Simulation summary

Within DFT (r2SCAN), MgZn4SSe4 (R3m, No. 160) (at 1.5 GPa) is found to have a volume per atom of 22.2 Å³/atom.

DyPtBi (F-43m, No. 216) was studied in DFT (r2SCAN), where its volume per atom equals 25.3 Å³/atom.

RbCdCl2Br (P4/mmm, No. 123) was studied in DFT (r2SCAN), where its volume per atom equals 30.0 Å³/atom.

Fe2CoGe (P4/mmm) (-1% biaxial strain in the (100) plane) was studied in PET-OMat-S (machine-learned potential), where its volume per atom equals 11.8 Å³/atom.